Simulation summary

Formula	Symmetry	Case	Functional	Remark	Result
NTi2	P42/mnm, tetragonal	interstitial Cl (Cl(i)) diffusion, parallel to [001], the direction of highest diffusivity, in 1 bar HCl + 1 bar H2, treated as a dilute solid solution with no compound phases, at equilibrium Cl replaces one N and pushes it off its site	RPBE + harmonic transition-state theory on rescaled r2SCAN geometries and vibrations	not checked against measurements; the lowest interstitial has a host atom off its site, which may take a high barrier to reach; in the undisturbed crystal it would dissolve less, bind to vacancies more strongly and perhaps move faster; one saddle of the network is mostly a move of host atoms, with an assumed prefactor; reaching this path from the most stable site may cost more	log₁₀[Φ/(atoms m⁻¹ s⁻¹)] at 100 °C -27.9; log₁₀[Φ/(atoms m⁻¹ s⁻¹)] at 400 °C -8.1; log₁₀[Φ/(atoms m⁻¹ s⁻¹)] at 800 °C 1.2
wurtzite ZnS alloyed with Mg at 41.7% of the cation sites	-	fully relaxed, one Zn28Mg20S48 SQS, lowest unconstrained polarization switching pathway found for 48 f.u.	HSE06 on r2SCAN+rVV10 geometries	not checked against measurements	ΔE_sw (switching barrier) 60.0 meV per formula unit
AlIr	Pm-3m, cubic	Sc-for-Ir substitution	PBEsol on r2SCAN geometries	not checked against measurements; may not be converged with the cell's size	dissolution energy of Sc with elemental bulk Sc and Ir as reference states 1.65 eV
Sr/Sn co-doped zinc-blende AlN (25% Sr and 25% Sn, as fractions of cation sites)	-	zero stress, one Al24Sr12Sn12N48 special quasirandom structure (SQS)	HSE06 on r2SCAN+rVV10 geometries	not checked against measurements	VBM position with the wurtzite VBM as zero, anion-aligned -0.08 eV; CBM relative to wurtzite CBM (aligned at the anions) -0.02 eV
bond cleavage in HCOOH* to yield CHOH* and O* on Ru(10-15) with an acetylacetonate adlayer of 1.8 ligands nm⁻²	-	1.69 nm² cell, acac: acetylacetonate	RPBE//rev-vdW-DF2	not checked against measurements	reaction energy E_rxn, non-interacting separate adsorbates -0.90 eV
(101) surface of α-cristobalite SiO2 with 4.9 Q³ silanols/nm²	-	loss peak (mostly the symmetric C-H stretch of CH3 bonded to Si) in the infrared difference spectrum (after less before, reacting groups only, field normal to the surface, 20 cm-1 line width) of the step O-SiMe3* + SiCl4 → O-SiCl3* + SiMe3Cl (earlier: SiMe3(NMe2) binds at O-H and loses NMe2 as HNMe2), in-plane cell area of 1.6 nm²	r2SCAN+rVV10	such values missed their lab check in r2SCAN+rVV10; the product may have lower forms	harm. freq. 3010 cm^-1
S-doped 4H-SiC (P6₃mc, 1.3×10²¹ cm⁻³, 2.78% of C sites substituted)	-	neutral dopants in a periodic cell, on a hexagonal site adjacent to 4 Si, pure-host r2SCAN lattice, site symmetry m, spin-orbit coupling excluded	TASK on r2SCAN geometries	not checked against measurements; another form is close in energy, and other methods may prefer it; one dopant per cell can't show mixed charge states	host-band free-carrier count per dopant 0.00
MoCl5 adsorbate on the clean (111) surface of nickel	-	non-dissociative adsorption, θ = 1.20 nm⁻²	vdW-DF2	the same calculation in r2SCAN+rVV10 missed its lab check	E_ads (negative for stable adsorption) -2.45 eV
monoclinic HfO2	P21/c, monoclinic	complex formed by a Sn-for-Hf substitution and a Lu-for-Hf substitution, charge +1, spin 1, about C1 symmetry, nucleus: O with 3 Hf at 2.14 to 2.21 Å and 1 O at 2.26 Å, 4.52 Å from the atom with the most spin	r2SCAN on HSE06 geometries	-	C_Q(¹⁷O) -8.48 MHz; integrated spin magnetization in the atom's Voronoi volume 0.534 electrons
[WO(C2H4NO2)(OH)2(H2O)] in water	-	distorted octahedral, doublet, ligand bound by 1 amine N and 1 carboxyl O; ligand, in any protonation state: glycinate	B3LYP-D4/C-PCM with no outer waters	-	bond length r(W–O) to the ligand's carboxyl group 2.082 Å; r(W–N_amine) 2.377 Å; W–O(oxido) bond length 1.733 Å; shortest W–OH bond length 1.944 Å; greatest tungsten–oxygen distance to coordinated OH⁻ 1.955 Å; W–O_w bond distance 2.191 Å
reaction of adsorbed RuF with adsorbed H to give adsorbed Ru and adsorbed HF on Al/Ru-terminated RuAl(110)	-	-	RPBE//rev-vdW-DF2	this method puts whole depositions too far uphill	reaction energy E_rxn, non-interacting separate adsorbates 1.45 eV
w-AlN	-	complex formed by a Ti-for-Al substitution and an O-for-N substitution, charge +1, spin 1/2, about Cs symmetry, nucleus: Al with 4 N at 1.89 to 1.90 Å, 3.18 Å from the atom with the most spin, mean of 2 alike	PBEsol on HSE06 geometries	-	quadrupole coupling constant C_Q(²⁷Al) 1.26 MHz; integrated spin magnetization in the atom's Voronoi volume 0.006 electrons
Al3InP4	P-43m, cubic	H-for-P substitution, chemically ordered alloy	r2SCAN with HSE06 band edges	a charge may not be stable	lowest stable charge state q -2 e
bare Pt(111)	-	ordered monolayer of the sulfonic acid C4H10O3S (R-SO3H → RSO3* + ½ H2, R = butyl), 5 molecules per nm², 1 per cell	r2SCAN+rVV10 on rev-vdW-DF2 geometries	not checked against measurements; includes a rearrangement of the surface	grafting energy per molecule from the vapour onto the ungrafted surface (favourable when negative) -0.94 eV
Ga_Si near the interface of the Si3N4-capped polar faces of GaN	-	0.8 Å into the amorphous Si3N4 from interface 2, the N face, (000-1), of GaN against Si3N4, at a site bonded to 4 N	HSE06 hybrid DFT	one site in one model; shallow levels aren't counted	most stable defect charge state with the Fermi energy at the valence-band maximum of GaN 0.00 e; favored charge state under n-type-limit conditions, E_F = E_C of GaN -1 e
wz-Zn0.67Mg0.33O with Al and compensating vacancies on 12.5% and 6.25% of the cation lattice sites, respectively	-	zero stress, single Zn23Mg16Al6O48 SQS, homogeneous polarization switching via the nonpolar h-BN-like phase	r2SCAN meta-GGA	not checked against measurements	ΔE_sw (switching barrier) 30.6 meV per formula unit; energy of the switched state relative to the initial state, with the dopant sites unchanged -1.7 meV per formula unit
amorphous In-Zn mixed oxide with a molar In-to-Zn ratio of 1:5	-	O atom (bonded to 1 In and 2 Zn; to 1 In and 3 Zn without the defect; 3.09 Å from the defect) at an O vacancy (charge 0; the missing O was bonded to 1 In and 3 Zn; nearest metals Zn at 1.7 Å, Zn at 1.7 Å, Zn at 1.7 Å, In at 2.5 Å and In at 3.4 Å)	LAK on r2SCAN geometries	such values missed their lab check; a learned potential made the glass; the sign means little, as η is near 1	¹⁷O C_Q 3.73 MHz
Hf2Si2O5N2 in the amorphous state	-	reaction Si-N + HBr → Si-Br + H-N of one molecule with one Si-N bond, at one 1.78 Å bond picked for a low product and as typical, with the attacked Si bonded to 3 O and 1 N, and the leaving N to 3 Si at angles of 116° and 120° to the bond	PBE0-D3(BJ) on r2SCAN+rVV10 geometries	a learned potential made the glass; the molecule falls apart with next to no barrier	theoretical Γ-point band gap of the product supercell 4.90 eV
the aqueous cleavage of the Ge-O bond of Ge(OH)3-OSiH3 (a cluster model of SiGe's oxide) by H3PO4	-	2 further explicit waters, etchant at 1 mol/L, associative path	ωB97M-V/SMD//B3LYP-D4	this method missed its lab check; the change with temperature is unreliable	Gibbs energy of activation at 80 °C taken as the largest increase from the reactants or any preceding minimum 51.4 kJ/mol; log10(k_Eyring/s⁻¹) per bond at 80 °C with 1 mol/L etchant 5.3; Gibbs energy of activation at 160 °C taken as the largest increase from the reactants or any preceding minimum 68.4 kJ/mol; log10(k_Eyring/s⁻¹) per bond at 160 °C with 1 mol/L etchant 4.7
zinc blende GaP	-	complex formed by H at an interstitial site and a missing Ga atom, in the q = -2 charge state	r2SCAN meta-GGA	-	q_Bader(P) for one atom 2.0 Å from the defect center -0.08 e; average net Bader charge of 3 phosphorus atoms at a distance of 2.4 Å from the defect centre -0.71 e; average net Bader charge of 3 gallium atoms at a distance of 3.5 Å from the defect centre 0.79 e; average net Bader charge of 6 gallium atoms at a distance of 3.8 Å from the defect centre 0.77 e; average net Bader charge of 3 gallium atoms at a distance of 4.2 Å from the defect centre 0.78 e
RhCl(CO)2 on MnP-type RhSi(011) (axes b < a < c), Si termination, precovered with 7.6 Cl per nm²	-	in-plane cell area 1.58 nm²	rev-vdW-DF2	the layer rearranges into a higher form than its reference, and a lower one may exist; an adsorbed state may be short-lived	Rh–Cl bond length in the adsorbate 2.66 Å
monoclinic ZrO2	P21/c	Ga on Zr's site next to Ta on Zr's site, in its lowest form at each charge	DD-r2SCAN	the supercell may bias an open shell's anisotropy; not checked against measurements	formation energy shift per percent of tensile biaxial (001) strain, q = -1, at E_F = E_V 185 meV/%; rate of change of formation energy with axial tensile strain, stress applied along [100] only, charge -1, electron chemical potential at the valence band maximum -21 meV/%
ferroelectric Pca2_1 Hf0.5Zr0.5O2(001) film sandwiched between W-terminated WN(0001) electrodes under short-circuit conditions	-	ferroelectric: ordered alloy, 8 cation layers, single domain, electrodes: NiAs-type WN strained to the ferroelectric, interfaces: abrupt, polarization reference: cubic fluorite	self-consistent HSE06 on r2SCAN+rVV10 geometries	not checked against measurements; the electrode is strained by up to 7.2%; sensitive to spin; a hybrid is unreliable in the metal	out-of-plane electric field E_film (negative if opposed to the polarization P) 1.2 MV/cm
molybdenum (211) surface, bare before adsorption, with 12.4 × 10¹⁴ Br atoms/cm² adsorbed	-	removal of one surface atom as MoBr5(g), surface area of 0.97 nm² per cell	r2SCAN+rVV10	not checked against measurements; a rebuilt layer, which a real surface needn't reach; an upper bound; r2SCAN+rVV10's magnetism here may be an artefact	E_removal (easiest site found, any ligands from the surface) 1.43 eV